DFT results

Within PBE+D3, zinc-blende AlP [F4̄3m, cubic] is found to have a cell volume per atom of 20.8 Å3/atom.
Within DFT-PBEsol, monoclinic KO3Cl [P21/m] (+2.25% shear strain between [100] and [010]) is found to have a static k value of 5.1. When unstrained KO3Cl (P21/m) is measured, the static permittivity is 5.1 (298 K, at 60 MHz).